First-principles data

Task: estimate the r2SCAN+SOC result for AuC6 (space group P6/mmm) (remark: doubtful: it relaxed to a cell whose proportions differ from the given one's by over 8%).
Answer: electronic DOS in a window of about ±0.2 eV centered on the Fermi energy 0.178 states/eV per atom

Q: What does HSE06 give for ScYO3 (space group R-3)?
A: The calculated smallest direct gap is 6.442 eV.

Task: estimate the PBE result for LaYAl2O6 (space group Imm2).
Answer: E_f -3.26 eV atom⁻¹

Task: estimate the GFN1-xTB (tight binding) result for Ge3SiC2 (space group P3m1) (at 8 GPa).
Answer: electronic DOS in a window of about ±0.2 eV centered on the Fermi energy 0.494 states/eV per atom